PBEsol ΔSCF on r2SCAN+rVV10 geometries predicts that a C atom (in C4H12NO3Si; bonded to 3 H and C; one of 3 alike) of the adsorbed product of the step O-SiH2(NHtBu)* + O3 → O-SiH(NHtBu)(OOOH)* (earlier: SiH2(NHtBu)2 binds at O-H and loses NHtBu as tBuNH2) on silanol-terminated SiO$_2$ (α-cristobalite, (101) face) with 4.9 single ≡Si–OH sites per nm² (0.61 nm⁻² coverage) (remark: not checked against measurements; the product may have lower forms) has a core-level C 1s binding-energy shift (relative to C bonded to 3 H and C in gaseous SiH2(NHtBu)2) of 0.04 eV.